DFT results

P6422 TaSi2(0001) contact to P-3m1 BaMg2Sb2(0001)
functional: r2SCAN+rVV10 with HSE06 band edges
remark: this method failed a lab check: a barrier's change between two metals on one substrate
electron barrier: 0.38 eV
hole barrier: 0.78 eV

P63/mmc Sm(0001) contact to C2/c ZnSiO3(110)
functional: r2SCAN+rVV10 with HSE06 band edges
remark: this method failed a lab check: a barrier's change between two metals on one substrate; 4f levels left out
electron barrier: 1.21 eV
hole barrier: 4.34 eV

4H-SiC covered by Ba0.6Ti0.4O1.4
functional: r2SCAN with hybrid band edges
remark: a learned potential made the glass; this method failed a lab check: barrier for electrons
electron barrier: 0.361 eV

Pm-3m MgPd(110) contact to P21/c Ca3WO6(010)
functional: r2SCAN+rVV10 with HSE06 band edges
remark: this method failed a lab check: a barrier's change between two metals on one substrate
electron barrier: 0.28 eV
hole barrier: 4.34 eV

6H-SiC(000-1)–Au3Zn interface
functional: r2SCAN with HSE06 band edges
remark: this method failed its lab check
electron barrier: 1.30 eV
hole barrier: 1.61 eV

Pm-3m LaPd3(110) contact to F-43m ZnS(110)
functional: r2SCAN+rVV10 with HSE06 band edges
remark: this method failed a lab check: a barrier's change between two metals on one substrate
electron barrier: 1.50 eV
hole barrier: 1.91 eV

diamond(110)–Ni5Ga3 interface
functional: r2SCAN with HSE06 band edges
remark: this method failed its lab check
electron barrier: 4.17 eV
hole barrier: 1.12 eV

1L MoS2/NbS2
functional: r2SCAN+rVV10 with HSE06 band edges
remark: this method failed a lab check: a barrier's change between two contacts, against spectra
electron barrier: 1.72 eV
hole barrier: 0.358 eV

W(110)/Pb-terminated PbTiO3(100)
functional: r2SCAN+rVV10 with HSE06 band edges
electron barrier: 0.55 eV

Si(111)–LaCu2 interface
functional: r2SCAN with HSE06 band edges
remark: this method failed its lab check
electron barrier: 0.43 eV
hole barrier: 0.69 eV

InP(001)–La2Sn5 interface
functional: r2SCAN with HSE06 band edges
remark: this method failed its lab check
electron barrier: -0.17 eV
hole barrier: 1.50 eV

Pt5Ga3 on Si(001)
functional: r2SCAN with HSE06 band edges
remark: this method failed its lab check
electron barrier: 0.61 eV
hole barrier: 0.51 eV

Cmcm TaB(010) on F-43m GaN(100)
functional: r2SCAN+rVV10 with HSE06 band edges
remark: this method failed a lab check: a barrier's change between two metals on one substrate
electron barrier: 1.17 eV
hole barrier: 1.83 eV

InP(110)–ScAs interface
functional: r2SCAN with HSE06 band edges
remark: this method failed a lab check: a barrier's change between two contacts on one III–V crystal; this method failed a lab check: a barrier's change between two nitrides or other such compounds on Si or Ge
electron barrier: 0.27 eV
hole barrier: 1.07 eV

C2/c Pd5B2(100) contact to Pmc21 AlInN2(010) [wurtzite (10-10)]
functional: r2SCAN+rVV10 with HSE06 band edges
remark: this method failed a lab check: a barrier's change between two metals on one substrate
electron barrier: 0.88 eV
hole barrier: 1.63 eV

GaN(0001)–ScZn interface
functional: r2SCAN with HSE06 band edges
remark: this method failed its lab check
electron barrier: 0.48 eV
hole barrier: 2.67 eV